DFT results

Y3CuTe2 in C2/m | r²SCAN+rVV10 | interband ε2 averaged over 800–2500 nm: 23
Zr3RuB7 in Cmcm | r2SCAN | interband ε2 averaged over 800–2500 nm: 34
NbWSi in Pnma | r2SCAN | interband ε2 averaged over 800–2500 nm: 44
LaHg3 in P63/mmc | r2SCAN | interband ε2 averaged over 800–2500 nm: 41
Ni3Co3Te8 in R-3m | r2SCAN | interband ε2 averaged over 800–2500 nm: 34
Ca2Ni2Sn3 in C2/m | r2SCAN | interband ε2 averaged over 800–2500 nm: 26
La8GeSe3S4 in R-3m | r²SCAN+rVV10 | interband ε2 averaged over 800–2500 nm: 10
La2IrTe in R-3m | r²SCAN+rVV10 | interband ε2 averaged over 800–2500 nm: 5.5
RhUS3 in Pnma | r2SCAN | interband ε2 averaged over 800–2500 nm: 15
Sc2IrSn in P4/mmm | r2SCAN | interband ε2 averaged over 800–2500 nm: 28
ScPd7Te2 in I4/mmm | r2SCAN | interband ε2 averaged over 800–2500 nm: 32
BaIr4In6 in I-42m | r2SCAN | interband ε2 averaged over 800–2500 nm: 32